First-principles data

formula; space group; theory; excess of the smallest direct bandgap over the fundamental bandgap at the DD-r2SCANH level [eV]
Tl2MoO6; C2/c; DD-r2SCANH with spin-orbit coupling; 0.00
InAl(BO3)2; R32; DD-r2SCANH with spin-orbit coupling; 0.36